Sc3Ru3Ge2Si (P-62m, No. 189), (10-10) facet, 17.9 Å thick film; DFT-PBEsol; density of states within about 0.2 eV of the Fermi energy 0.428 states/eV per atom
ScTiGe4 (Amm2), (010) surface, 3.7 Å film; DFT-HSE06; density of states within about 0.2 eV of the Fermi energy 0.313 states/eV per atom
TiRhAs (P-62m, No. 189); DFT-HSE06; density of states within about 0.2 eV of the Fermi energy 0.352 states/eV per atom
Sc2IrPt (P4/mmm, No. 123), (110) facet, 6.8 Å thick film; DFT (LDA) (remark: doubtful); density of states within about 0.2 eV of the Fermi energy 0.618 states/eV per atom
HfPdAgAl (F-43m, No. 216), (110) facet, 9.1 Å thick film; DFT-PBEsol; density of states within about 0.2 eV of the Fermi energy 0.586 states/eV per atom
CuZrP2 (P4/nmm, No. 129), (100) facet, 8.9 Å thick film; MS-B86bl (remark: doubtful); density of states within about 0.2 eV of the Fermi energy 0.360 states/eV per atom
CaIr2SiGe (P4/nmm, No. 129); r2SCAN-L; density of states within about 0.2 eV of the Fermi energy 0.471 states/eV per atom
LaScPd2 (P4/mmm, No. 123), (110) facet, 9.5 Å thick film; DFT-HSE06; density of states within about 0.2 eV of the Fermi energy 0.571 states/eV per atom
TiNbMoCo (Imm2, No. 44), (100) facet, 11.1 Å thick film; DFT (LDA); density of states within about 0.2 eV of the Fermi energy 1.230 states/eV per atom
CaPtAl2, (11-20) film, about 9 Å thick (on the ordered crystal's own axes), with Mg for the outermost Al; DFT-r2SCAN; density of states within about 0.2 eV of the Fermi energy 0.532 states/eV per atom
Zr2AlSi2 (Immm, No. 71), (100) facet, 5.8 Å thick film; DFT-r2SCAN; density of states within about 0.2 eV of the Fermi energy 0.699 states/eV per atom
Ti3In2, (10-11) film, about 8 Å thick ({411} on the underlying cubic axes), with Al for the outermost In; DFT-PBEsol; density of states within about 0.2 eV of the Fermi energy 1.163 states/eV per atom; degree of spin polarisation around E_F 0.30 %; largest on-site spin moment 0.874 μ_B
Ca4Ag2Ga (R-3m), (10-11) surface, 8.8 Å film; r2SCAN+rVV10; density of states within about 0.2 eV of the Fermi energy 0.499 states/eV per atom
MnRhP (Pnma), (001) surface, 7.0 Å film; DFT-r2SCAN; density of states within about 0.2 eV of the Fermi energy 0.495 states/eV per atom; degree of spin polarisation around E_F -7.44 %; largest on-site spin moment 4.054 μ_B
Zr3NbGa2C2 (P3m1, No. 156), (11-20) facet, 6.5 Å thick film; DFT-PBEsol; density of states within about 0.2 eV of the Fermi energy 0.650 states/eV per atom
Sr3Al2SnGe (Imm2), (100) surface, 8.7 Å film; DFT-HSE06 (remark: doubtful); density of states within about 0.2 eV of the Fermi energy 0.221 states/eV per atom